Relaxed structures from a DFT study of the gas-phase ligand exchange ScBr3 + SiH2Cl2 → ScHBr2 + SiHBrCl2

They can include metastable forms and fragments. Learned potentials proposed many of the starting structures.

The reactants' complex (3 Br, 2 Cl, 2 H, 1 Sc and 1 Si atoms, singlet), relaxed in ωB97X-D3(BJ):
9
pbc="F F F"
Sc -0.204 0.673 1.729
Br -1.508 0.128 3.693
Br 1.97 -0.399 1.413
Br -0.34 2.913 0.816
Cl -0.697 -0.811 -3.329
Si 0.227 -0.647 -1.532
H 0.858 0.67 -1.401
H 1.046 -1.834 -1.276
Cl -1.351 -0.693 -0.114

An intermediate (3 Br, 2 Cl, 2 H, 1 Sc and 1 Si atoms, singlet), relaxed in ωB97X-D3(BJ):
9
pbc="F F F"
Sc 1.298 0.418 -0.568
Br 1.658 0.447 -2.956
Br 0.652 -1.769 0.781
Br 3.175 1.253 0.711
Cl -1.945 -0.6 2.327
Si -1.244 -0.396 0.379
H -0.529 -0.245 -1.003
H -2.493 -0.767 -0.315
Cl -0.572 1.659 0.644
